First-principles data

Hf2PSe2 (space group R-3m) by HSE06+D3(BJ) -> formation enthalpy -1.52 eV/atom
ordered BeMgSe1.5Te0.5 (space group R3m) by DFT-PBEsol -> formation enthalpy -0.76 eV/atom